First-principles data

Crystal  System  Theory  Remark  Result
Pca2₁ ZrO₂ with 12.5% Bi on cation sites, compensated by vacancies on 3.12% of O sites  stress-free, one quasi-random Zr28Bi4O62 cell, uniform polarization reversal with oxygen crossing the cation planes, through Pbcm  DFT (PBEsol)  the same calculation in r2SCAN+rVV10 missed its lab check; real films switch at far lower fields  E_c,int from the path's maximum slope, forward direction 14.9 MV/cm; intrinsic switching field from the maximum slope of the energy path, backward 12.9 MV/cm
clean silicon (001) surface with a 2×1 reconstruction  reaction GeH3Cl(g) → GeH3* + Cl* (dissociative adsorption; the two halves go to facing atoms of two dimer rows) at whichever two nearby dimer atoms give the lowest path (bare Si and bare Si), 2.36 nm² cell  r2SCAN+rVV10  a state with two lone dangling bonds may have a lower, spin-polarized form  zero-point correction to ΔE_rxn, from the separated reactants to the product 0.03 eV